compound  system  functional  remark  result
pristine Si(100) in the p(2×2) buckled-dimer reconstruction after an uptake of 5.1 H atoms nm⁻²  recoil ejection of SiH from the surface, recoil: 9.696 eV to whole SiH, direction: outward normal, Si-Si bonds to surface: 3, depth of group's Si below highest atom: 1.39 Å, cell: 1.18 nm², temperature: 0 K, one trajectory  r²SCAN molecular dynamics  -  gain in potential energy (at 75.12 fs) 7.30 eV; gain in potential energy (at 93.74 fs) 7.27 eV; gain in potential energy (at 115.68 fs) 7.44 eV
clean (100) surface of tungsten  one impact of a neutral 25 eV He atom, normal incidence, impact parameters 0.42 Å to top-layer W and 1.76 Å to W at depth 1.5 Å, slab at 0 K, depth measured from the topmost host atom, positive inward  r²SCAN molecular dynamics  one trajectory, not a mean  gain in potential energy (at 0.4 fs) 0.02 eV; gain in potential energy (at 2.2 fs) 0.10 eV; gain in potential energy (at 4.1 fs) 0.25 eV; gain in potential energy (at 6 fs) 1.48 eV; gain in potential energy (at 8.5 fs) 21.18 eV; gain in potential energy (at 11 fs) 2.78 eV
clean m-HfO2(-111)  one impact of a neutral 35 eV Ar atom, incident along the normal, aimed at a point 0.1 Å from the highest atom, which is O, on a line that passes 0.10 Å from O at the top and 1.82 Å from Hf 0.9 Å below the top, slab at 0 K, depths below the host's highest atom, negative above it  r²SCAN molecular dynamics  one trajectory, not a mean  gain in potential energy (at 57.4 fs) 13.75 eV; gain in potential energy (at 98 fs) 22.32 eV; gain in potential energy (at 137.3 fs) 19.10 eV; gain in potential energy (at 171 fs) 18.01 eV; gain in potential energy (at 205.6 fs) 15.90 eV; gain in potential energy (at 247.2 fs) 12.59 eV
clean (111) surface of platinum  one impact of a neutral 4 eV Xe atom, impact at 45° to the surface normal on a slab at 0 K, incoming line at perpendicular distances of 1.71 and 0.47 Å from two uppermost Pt atoms, depth positive below the highest host atom and negative above  r²SCAN molecular dynamics  one trajectory, not a mean  gain in potential energy (at 1.3 fs) -0.06 eV; gain in potential energy (at 27.2 fs) -0.09 eV; gain in potential energy (at 53.7 fs) -0.11 eV; gain in potential energy (at 80.2 fs) -0.04 eV; gain in potential energy (at 107.2 fs) 0.27 eV; gain in potential energy (at 136.2 fs) 1.29 eV